Si(111) with one H bonded to every outermost Si atom, etch step (*Si)GeCl3 + Cl(g) → *Si• + GeCl4(g) (Cl• breaking the last Ge-Si back bond, from the Ge side), A = 1.15 nm² per surface cell by RPBE//r²SCAN+rVV10 (remark: r2SCAN+rVV10 missed its lab check on barriers; its electronic state is in doubt; semilocal DFT tends to lower or remove radicals' barriers; the saddle covers only a later part of the step) => activation barrier relative to the initial state 0.08 eV, highest overall barrier between any state and a later state, with the desorption step counted 0.08 eV
(101) surface of α-cristobalite SiO$_2$ with a single-silanol density of 4.9 nm⁻², etch step (*O)Si(OH)3 + HF(g) → *OH + SiF(OH)3(g) (HF breaking the last Si-O back bond; once the site has reacted with 2 H2O), 1.63 nm² slab model by HSE06-D3(BJ)//r²SCAN+rVV10 with a ωB97M-V cluster correction (remark: r2SCAN+rVV10 missed its lab check on barriers) => activation energy E$_a$ with respect to the adsorbed reactant state 1.61 eV, ΔE$_{TS}$ vs. isolated reactants 0.90 eV, activation energy of the reverse reaction starting from the adsorbed products 1.73 eV
F/NH-terminated amorphous Si$_3$N$_4$ (4.3 F nm⁻², 4.3 NH nm⁻²), reaction N-H* + HfCl4 → N-HfCl3* + HCl, slab cell with a surface area of 1.16 nm² by r²SCAN+rVV10 (remark: this method missed its lab check on barriers; its edge-sharing tetrahedra may be unusually reactive; one patch of a glass that a learned potential made; the slab has a lower form) => reaction barrier from the adsorbed state 1.22 eV, saddle-point energy relative to the isolated reactants 0.24 eV
TiN(111) capped by 1 ML O in the next-layer N positions, with one in three O bearing H, reaction OH* + BuPO3H2 → O2P(OH)Bu* + H2O (BuPO3H2 = butylphosphonic acid), slab cell with a surface area of 0.93 nm² by optB88-vdW//r²SCAN+rVV10 (remark: r2SCAN+rVV10 missed its lab check on barriers; from a constrained structure, not a true saddle) => reaction barrier from the adsorbed state 2.38 eV, saddle-point energy relative to the isolated reactants 0.77 eV